Calculated properties

At the LAK level, cubic WRu2Zn (Fm-3m) shows a calculated band gap of 0.00 eV.
At the rVV10 level, rhombohedral ordered Mg0.4Cd0.2Zn0.4Se (R3m) (+1% equibiaxial strain in (0001)) shows a calculated band gap of 0.93 eV.
At the HSE level, monoclinic CsRbAgSb (P21/m) shows a calculated band gap of 1.70 eV.
At the r²SCAN0+SOC level, tetragonal Rb2PoI6 (I4/m) shows a calculated band gap of 2.40 eV.
At the DD-r²SCANH+SOC level, tetragonal KInH2F4 (I422) shows a calculated band gap of 6.38 eV.
According to B3LYP+SOC, Sr2ZnO2Br2 (C2/m) (-1% biaxial strain in the (100) plane) has a calculated band gap of 5.49 eV.
According to r²SCAN, half-Heusler TiPtGe (F-43m) (+2% uniaxial strain along [111]) has a calculated band gap of 1.03 eV.
At the r²SCAN level, tetragonal Ta3ZrTi2N6 (P4/mmm) shows a calculated band gap of 0.00 eV.
At the BEEF-vdW level, orthorhombic La2Rh (Pnnm) shows a calculated band gap of 0.00 eV.
According to DD-RSH-CAM, tetragonal InAl2P3 (I-4m2) (pressure: 6 GPa) has a calculated band gap of 2.19 eV.
According to HISS, tetragonal ordered Mg0.5Cd0.5Se (P-4m2) (-0.75% equibiaxial strain in (100)) has a calculated band gap of 2.74 eV.
At the B1WC level, monoclinic YSc2In3S6 (C2/m) shows a calculated band gap of 1.24 eV.